First-principles data

| crystal | space group | functional | result |
|---|---|---|---|
| In4NP2As | P-4m2 | PET-OMat-S (machine-learned potential) | cell volume per atom 24.1 A^3/atom |
| Ti2CoIr2CuGa2 | P-4m2 | vdW-DF-cx | magnetic moment per atom 0.15 Bohr magnetons per atom |